Simulation summary

Task: estimate the r2SCAN molecular dynamics result for the recoil ejection of AlF2 from the surface of reconstructed variant of F-bearing amorphous Al₂O₃ (outward-normal kick to the whole AlF₂ group incl. shared ligands, 4 Al-O and 2 F-Al bonds to the surface, Al 2.99 Å below the highest atom, 1.11 nm² cell, 0 K, one trajectory, 22.45 eV recoil) (remark: a learned potential made the glass).
Answer: AlF₂ displacement along the outward normal at t = 6.69 fs 0.54 Å, AlF₂ displacement along the outward normal at t = 13.68 fs 1.06 Å, AlF₂ displacement along the outward normal at t = 20.86 fs 1.54 Å, AlF₂ displacement along the outward normal at t = 29.38 fs 2.07 Å, AlF₂ displacement along the outward normal at t = 37.49 fs 2.54 Å and AlF₂ displacement along the outward normal at t = 47.6 fs 3.07 Å